Simulation summary

formula  system  method  remark  core-level Ru 3d5/2 binding energy (from the Fermi level, calibrated to one measured line) [eV]  core-level Ru 3d5/2 binding-energy shift (relative to the substrate's own line) [eV]  initial-state part of the Ru 3d5/2 shift (relative to the substrate's own line) [eV]  final-state (screening) part of the Ru 3d5/2 shift (relative to the substrate's own line) [eV]
(2×2)-O/Ru(0001) (0.25 ML, hcp hollow)  surface Ru atom (bonded to O and 9 Ru, and to Cl of the adsorbate; 1.1 Å below the adsorbate-free surface's top heavy atom) beside reacted SiMe2Cl2 (split into C2H6ClSi (on O and Ru) and Cl (on Ru)), areal coverage of 0.99 per square nanometer  r2SCAN ΔSCF on r2SCAN+rVV10 geometries  its lab check passed, but had no case like this; other products may be lower  280.09  0.10  0.18  -0.08